First-principles data

formula; space group; theory; remark; calculated band-gap energy [eV]
C5H9NO5Rh; P-1; DFT-HSE06; -; 3.94
Li3Cr2PaTe6; C2/m; r2SCAN+rVV10; -; 0.00
braggite (PdPt3S4); -; DFT-HSE06; -; 1.26
CsRb5Br6; C2/m; r2SCAN+rVV10; -; 4.84
DyRh4B4; P42/nmc; DFT-r2SCAN; 4f levels left out; 0.00
NiGa2VO6; C2/c; r2SCAN+U; -; 1.53
NiZrTe2; Cmce; r2SCAN+rVV10; -; 0.00
SnSb4Se7; P21/m; DFT-HSE06; -; 0.71
gallium vanadate; Cmcm; DFT-HSE06; -; 4.76
MgTcBr6; P-31m; DFT-HSE06; -; 2.44
GaGeSb; R-3m; DFT-HSE06; -; 0.00
Sc6FeSn2; P-62m; DFT-r2SCAN; -; 0.00
NaAlNb(PO4)3; R3c; DFT-HSE06; -; 4.32
Fe2Ni3Rh; Cmmm; DFT-r2SCAN; -; 0.00
GaAlAsP; R3m; GW (G₀W₀@r2SCAN); -; 2.35
BaV2TeO8; P21/c; DFT-HSE06; -; 3.88